h-BN, nearest-neighbor O_N–O_N pair, at the measured lattice, charge -1, spin 1/2, about C1 symmetry, nucleus: B with 1 O at 1.41 Å, 1 N at 1.58 Å and 1 B at 1.63 Å, with the most spin by r2SCAN on HSE06 geometries (remark: the sign means little, as η is near 1) => nuclear quadrupole coupling constant of ¹¹B 2.18 MHz
C in Fd-3m, nearest-neighbor O_C–B_C pair, charge -2, spin 1/2, about C1 symmetry, nucleus: B with 1 O at 1.44 Å and 3 C at 1.57 to 1.61 Å, part of the defect, 2.77 Å from the atom with the most spin by r2SCAN on HSE06 geometries => nuclear quadrupole coupling constant of ¹¹B 1.67 MHz, N↑ − N↓ in the atom's Voronoi cell 0.000 electrons